Simulation summary

Task: estimate the PBEsol result for rhombohedral Ca<sub>3</sub>Cu<sub>7</sub>MgZn (R-3m).
Answer: enthalpy of formation -0.10 eV atom⁻¹